Simulation summary

1. perovskite-type CdVO3: r2SCAN (remark: the magnetic order is undecided) largest atom-resolved magnetic moment 0.84 μB, μ_0M 0.22 T, modulus of the electron spin polarization P(E_F) 100 %, E(lowest non-FM order) − E(FM) 2 meV per magnetic atom
2. AcTc2Ge2 in I4/mmm, no. 139: r2SCAN (remark: the magnetic order is undecided) largest atom-resolved magnetic moment 0.96 μB, μ_0M 0.25 T, modulus of the electron spin polarization P(E_F) 28 %, E(lowest non-FM order) − E(FM) 3 meV per magnetic atom
3. AgW19Te6Se32 in R3, no. 146: r2SCAN+rVV10 (remark: the magnetic order is undecided) largest atom-resolved magnetic moment 0.09 μB, μ_0M 0.01 T, modulus of the electron spin polarization P(E_F) 0.00 %
4. Fe2NiPt2Al in P2/m, no. 10: r2SCAN largest atom-resolved magnetic moment 3.16 μB, μ_0M 1.02 T, modulus of the electron spin polarization P(E_F) 27 %, E(lowest non-FM order) − E(FM) 18 meV per magnetic atom
5. W2NiPt3 in C2/m, no. 12: r2SCAN (remark: the magnetic order is undecided) largest atom-resolved magnetic moment 0.36 μB, μ_0M 0.08 T, modulus of the electron spin polarization P(E_F) 3 %, E(lowest non-FM order) − E(FM) 0.0 meV per magnetic atom
6. Tm3Fe5O12 in Ia-3d, no. 230: r2SCAN+U+rVV10 (remark: 4f moments left out) largest atom-resolved magnetic moment 3.96 μB, μ_0M 0.25 T, E(lowest non-FM order) − E(FM) -194 meV per magnetic atom [measured: saturation magnetisation 0.1431 T (garnet, 300 K)]
7. Ba4Cu3O7 in I-43m, no. 217: r2SCAN+U largest atom-resolved magnetic moment 0.51 μB, μ_0M 0.00 T, E(lowest non-FM order) − E(FM) -126 meV per magnetic atom
8. MgFeO2 in Amm2, no. 38: r2SCAN+U largest atom-resolved magnetic moment 3.27 μB, μ_0M 0.00 T, E(lowest non-FM order) − E(FM) -91 meV per magnetic atom